First-principles data

DFT (r2SCAN) run on Rb3Sc(OH)6 (R-3c) finished: splitting of the top two valence bands = 0.00 eV
r2SCAN+rVV10 run on tetragonal Fr3KSe2 (P-4m2) finished: splitting of the top two valence bands = 0.07 eV
DFT (r2SCAN) run on orthorhombic thallium(I) borohydride (Imm2) finished: splitting of the top two valence bands = 1.40 eV
r2SCAN+rVV10 run on tetragonal Cs2PdH2 (I4/mmm) finished: splitting of the top two valence bands = 0.43 eV
r2SCAN+rVV10 run on tetragonal Cs4BiSbCl12 (I4_1/amd) finished: splitting of the top two valence bands = 0.32 eV
r2SCAN+rVV10 run on monoclinic KAgHgSe2 (C2/m) finished: splitting of the top two valence bands = 0.30 eV
r2SCAN+rVV10 run on rhombohedral Li3Sm3ZrSe8 (R-3m) finished: splitting of the top two valence bands = 0.08 eV
r2SCAN+rVV10 run on triclinic C14H12BrN5O2 (P-1) finished: splitting of the top two valence bands = 0.14 eV
DFT (r2SCAN) run on tetragonal Rb2SbOF5 (I4mm) finished: splitting of the top two valence bands = 0.00 eV
r2SCAN+rVV10 run on monoclinic KLiInCl3 (P2_1/m) finished: splitting of the top two valence bands = 0.19 eV
DFT (r2SCAN) run on monoclinic BTO (C2/m) finished: splitting of the top two valence bands = 0.03 eV
r2SCAN+rVV10 run on SrAu2F12 (P-4m2) finished: splitting of the top two valence bands = 0.00 eV
r2SCAN+rVV10 run on orthorhombic C7H14Br2O3 (Pmn2_1) finished: splitting of the top two valence bands = 0.00 eV
DFT (r2SCAN) run on orthorhombic LiTl2VO4 (Cmc2_1) finished: splitting of the top two valence bands = 0.05 eV
r2SCAN+rVV10 run on CaSb3O4Br3 (I4mm) finished: splitting of the top two valence bands = 0.62 eV
DFT (r2SCAN) run on orthorhombic MgInGaO4 (Imma) finished: splitting of the top two valence bands = 0.05 eV